First-principles data

orthorhombic CdBaSe₂ (No. 62) | r2SCAN+rVV10 | ρ: 5.73 g cm⁻³ | decomposition energy (negative if stable): 22 meV atom⁻¹ | energy of cohesion: 3.80 eV atom⁻¹
rhombohedral Os₂Na₃Sb₅ (No. 166) | r2SCAN | ρ: 6.96 g cm⁻³ | decomposition energy (negative if stable): 234 meV atom⁻¹ | energy of cohesion: 3.28 eV atom⁻¹ | electronic density of states at the Fermi level N(EF): 0.27 per eV per atom
monoclinic Fe₂CaSrAs₃P (No. 6) | r2SCAN | ρ: 5.00 g cm⁻³ | decomposition energy (negative if stable): 31 meV atom⁻¹ | energy of cohesion: 3.93 eV atom⁻¹ | electronic density of states at the Fermi level N(EF): 0.03 per eV per atom
trigonal AlCrV (No. 156) | r2SCAN | ρ: 5.05 g cm⁻³ | energy of cohesion: 4.09 eV atom⁻¹ | electronic density of states at the Fermi level N(EF): 0.74 per eV per atom
orthorhombic Pd₂Fe (No. 62) | PBEsol | ρ: 10.80 g cm⁻³ | decomposition energy (negative if stable): 20 meV atom⁻¹ | electronic density of states at the Fermi level N(EF): 0.97 per eV per atom
monoclinic TaAg₂SbO₆ (No. 12) | r2SCAN | ρ: 7.18 g cm⁻³ | decomposition energy (negative if stable): 26 meV atom⁻¹ | energy of cohesion: 4.99 eV atom⁻¹
ScGa4N5 (Pmn21) | r2SCAN | ρ: 5.70 g cm⁻³ | decomposition energy (negative if stable): 62 meV atom⁻¹ | energy of cohesion: 4.83 eV atom⁻¹
triclinic WRuCoTe₆ (No. 2), spin-unpolarized | r2SCAN+rVV10 | ρ: 8.99 g cm⁻³ | energy of cohesion: 4.06 eV atom⁻¹ | electronic density of states at the Fermi level N(EF): 0.352 per eV per atom
orthorhombic Al₂Si (No. 51), spin-unpolarized | r2SCAN | ρ: 2.60 g cm⁻³ | energy of cohesion: 3.89 eV atom⁻¹ | electronic density of states at the Fermi level N(EF): 0.276 per eV per atom
triclinic TcMoBr₇ (No. 2) | r2SCAN+rVV10 | ρ: 4.92 g cm⁻³ | decomposition energy (negative if stable): 4 meV atom⁻¹ | energy of cohesion: 3.21 eV atom⁻¹
Mg3Sb2As4 (C2/m) | r2SCAN+rVV10 | ρ: 4.46 g cm⁻³ | decomposition energy (negative if stable): 159 meV atom⁻¹ | energy of cohesion: 2.88 eV atom⁻¹ | electronic density of states at the Fermi level N(EF): 0.07 per eV per atom
triclinic ZnV₂Si₃ (No. 2) | r2SCAN | ρ: 5.41 g cm⁻³ | decomposition energy (negative if stable): 94 meV atom⁻¹ | energy of cohesion: 4.46 eV atom⁻¹ | electronic density of states at the Fermi level N(EF): 0.47 per eV per atom